At the DFT-PBEsol level, HfRuSi [P-6m2, #187] shows a C33 of 290.6 GPa, a C44 of 62.74 GPa, a highest phonon frequency at q = 0 for the cell used in the calculation of 360.9 1/cm, a polycrystalline Poisson's ratio ν (Hill average) of 0.350, an isotropic aggregate VP of 5.156 km s⁻¹ and an aggregate shear-wave velocity VS of 2.480 km s⁻¹.